DFT results

Within HSE06 on r2SCAN geometries, a Ga atom (bonded to 5 O; to 4 O without the defect; 3.53 Å from the defect) at interstitial H (charge +1; as a hydroxyl; nearest metals Ga at 2.3 Å, In at 2.5 Å, Zn at 2.5 Å, In at 2.8 Å and In at 3.4 Å) in InGaZnO₄ (amorphous) (remark: such values missed their lab check; a learned potential made the glass; includes a lasting rearrangement of the glass) is found to have a ⁷¹Ga quadrupolar coupling constant C_Q of 12.5 MHz. A Ga atom (bonded to 4 O; 3.54 Å from the defect) at interstitial H (charge +1; as a hydroxyl; nearest metals Ga at 2.4 Å, Zn at 2.4 Å, Ga at 3.0 Å, Zn at 3.1 Å and Zn at 3.5 Å) in amorphous gallium-zinc oxide (1:1 Ga:Zn) was studied in LAK on r2SCAN geometries (remark: such values missed their lab check; a learned potential made the glass), where its ⁷¹Ga quadrupolar coupling constant C_Q equals 20.9 MHz. A Ga atom (bonded to 4 O at 1.79 to 1.86 Å) in In-Ga-Zn oxide (amorphous, 1:1:4 metal atomic ratio) (pristine structure from quench run 5) was studied in r2SCAN (remark: such values missed their lab check; a learned potential made the glass), where its ⁷¹Ga quadrupolar coupling constant C_Q equals -14.6 MHz and its quadrupolar asymmetry equals 0.16. A Ga atom (neighbours O at 1.82, 1.84, 1.85 and 1.88 Å; nearest metal Zn at 2.84 Å; 3.35 Å from the defect) at an O vacancy (charge +2; the missing O was bonded to 1 Ga and 3 Zn; nearest metals Zn at 2.2 Å, Ga at 2.3 Å, Zn at 2.5 Å, Zn at 2.6 Å and Ga at 3.1 Å) in amorphous In-Ga-Zn oxide (In:Ga:Zn = 1:3:6) was studied in HSE06 on r2SCAN geometries (remark: such values missed their lab check; a learned potential made the glass; includes a lasting rearrangement of the glass), where its ⁷¹Ga quadrupolar coupling constant C_Q equals 18.8 MHz and its quadrupolar asymmetry equals 0.74. A Ga atom (bonded to 5 O; 3.53 Å from the defect) at an O vacancy with one H 2.9 Å away (charge -1; as H on metal; the missing O was bonded to 1 In and 2 Ga; the metals nearest to the vacant site are Ga at 1.4 Å, Ga at 1.6 Å, In at 2.2 Å, Ga at 2.8 Å and Ga at 3.5 Å) in amorphous In-Ga-Zn oxide (In:Ga:Zn = 2:3:1) was studied in LAK on r2SCAN geometries (remark: such values missed their lab check; a learned potential made the glass; metals trap two of the electrons, and in HSE06 such forms are almost never as stable as charge +1), where its ⁷¹Ga quadrupolar coupling constant C_Q equals -27.1 MHz. A Ga atom (bonded to 4 O; 3.52 Å from the defect) at interstitial H (charge +1; as a hydroxyl; nearest metals Ga at 2.5 Å, Zn at 2.6 Å, Ga at 3.2 Å, Zn at 3.3 Å and Ga at 3.3 Å) in amorphous Ga-Zn oxide (Ga:Zn = 2:1) was studied in LAK on r2SCAN geometries (remark: such values missed their lab check; a learned potential made the glass; includes a lasting rearrangement of the glass), where its ⁷¹Ga quadrupolar coupling constant C_Q equals 13.3 MHz. Within LAK on r2SCAN geometries, a Ga atom (neighbours O at 1.83, 1.84 and 1.91 Å; H at 1.55 Å; nearest metal Ga at 2.98 Å; 1.55 Å from the defect) at interstitial H (charge -1; as H on metal; nearest metals Ga at 1.6 Å, Zn at 2.2 Å, Zn at 2.8 Å, Ga at 2.9 Å and Ga at 3.0 Å) in amorphous gallium-zinc oxide (5:1 Ga:Zn) (remark: such values missed their lab check; a learned potential made the glass; usually not the lowest form at this charge) is found to have a ⁷¹Ga quadrupolar coupling constant C_Q of -18.8 MHz and a quadrupolar asymmetry of 0.78. A Ga atom (neighbours O at 1.85, 1.85, 1.85 and 1.87 Å; nearest metal Ga at 2.94 Å; 2.57 Å from the defect) at an O vacancy (charge +2; the missing O was bonded to 3 Ga; nearest metals Ga at 2.2 Å, Ga at 2.6 Å, Ga at 2.6 Å, Ga at 3.1 Å and Ga at 3.2 Å) in amorphous indium-gallium oxide (1:2 In:Ga) was studied in HSE06 on r2SCAN geometries (remark: such values missed their lab check; a learned potential made the glass; includes a lasting rearrangement of the glass), where its ⁷¹Ga quadrupolar coupling constant C_Q equals 23.1 MHz and its quadrupolar asymmetry equals 0.41. A Ga atom (bonded to 5 O at 1.86 to 2.02 Å) (the 2nd highest in coupling of 3 such) in amorphous indium-gallium oxide (1:5 In:Ga) (pristine structure from quench run 7) was studied in HSE06 on r2SCAN geometries (remark: such values missed their lab check; a learned potential made the glass), where its ⁷¹Ga quadrupolar coupling constant C_Q equals 11.1 MHz. A Ga atom (bonded to 5 O at 1.88 to 2.02 Å) in In-Ga-Zn oxide (amorphous, 1:1:2 metal atomic ratio) (pristine structure from quench run 7) was studied in HSE06 on r2SCAN geometries (remark: such values missed their lab check; a learned potential made the glass), where its ⁷¹Ga quadrupolar coupling constant C_Q equals 20.5 MHz. Within HSE06 on r2SCAN geometries, a Ga atom (bonded to 6 O; 2.66 Å from the defect) at interstitial H (charge -1; as a hydroxyl; nearest metals Ga at 2.3 Å, Ga at 2.5 Å, Ga at 2.5 Å, Ga at 2.6 Å and Ga at 2.7 Å) in amorphous In-Ga-Zn oxide (In:Ga:Zn = 1:4:1) (remark: such values missed their lab check; a learned potential made the glass; it may ionize in a larger cell; metals trap two of the electrons, and in HSE06 such forms are almost never as stable as charge +1) is found to have a ⁷¹Ga quadrupolar coupling constant C_Q of 14.6 MHz. A Ga atom (bonded to 5 O at 1.85 to 2.00 Å) in amorphous indium-gallium oxide (2:1 In:Ga) (pristine structure from quench run 3) was studied in r2SCAN (remark: such values missed their lab check; a learned potential made the glass), where its ⁷¹Ga quadrupolar coupling constant C_Q equals -16.5 MHz and its quadrupolar asymmetry equals 0.88. A Ga atom (with a share of the trapped electrons; neighbours O at 1.95, 1.98, 2.05 and 2.15 Å; nearest metal Zn at 2.75 Å; 1.56 Å from the defect) at an O vacancy with one H 3.0 Å away (charge -1; as H on metal; the missing O was bonded to 1 Ga and 2 Zn; the metals nearest to the vacant site are Ga at 1.6 Å, Zn at 1.7 Å, Zn at 2.0 Å, Zn at 3.0 Å and Zn at 3.2 Å) in In-Ga-Zn oxide (amorphous, 5:1:3 metal atomic ratio) was studied in HSE06 on r2SCAN geometries (remark: such values missed their lab check; a learned potential made the glass; it may ionize in a larger cell; metals trap two of the electrons, and in HSE06 such forms are almost never as stable as charge +1), where its ⁷¹Ga quadrupolar coupling constant C_Q equals -16.3 MHz and its quadrupolar asymmetry equals 0.20. A Ga atom (bonded to 4 O; to 5 O without the defect; 2.44 Å from the defect) at an O vacancy holding one H (charge +1; as H on metal; the missing O was bonded to 1 Ga and 2 Zn; nearest metals Zn at 1.7 Å, Zn at 1.9 Å, Ga at 2.4 Å, Zn at 2.8 Å and Zn at 2.8 Å) in amorphous gallium-zinc oxide (1:5 Ga:Zn) was studied in r2SCAN (remark: such values missed their lab check; a learned potential made the glass), where its ⁷¹Ga quadrupolar coupling constant C_Q equals 18.2 MHz and its quadrupolar asymmetry equals 0.41. Within LAK on r2SCAN geometries, a Ga atom (bonded to 4 O; 3.02 Å from the defect) at interstitial H (charge -1; as a hydroxyl; nearest metals Zn at 2.3 Å, Zn at 2.4 Å, Zn at 2.6 Å, Zn at 2.7 Å and Ga at 3.0 Å) in amorphous gallium-zinc oxide (1:2 Ga:Zn) (remark: such values missed their lab check; a learned potential made the glass; metals trap two of the electrons, and in HSE06 such forms are almost never as stable as charge +1; includes a lasting rearrangement of the glass) is found to have a ⁷¹Ga quadrupolar coupling constant C_Q of 20.5 MHz. A Ga atom (bonded to 4 O; 3.83 Å from the defect) at interstitial H (charge +1; as a hydroxyl; nearest metals Ga at 2.4 Å, Ga at 2.7 Å, Ga at 3.1 Å, Ga at 3.3 Å and Ga at 3.3 Å) in Ga₂O₃ (amorphous) was studied in r2SCAN (remark: such values missed their lab check; a learned potential made the glass), where its ⁷¹Ga quadrupolar coupling constant C_Q equals -24.2 MHz and its quadrupolar asymmetry equals 0.70.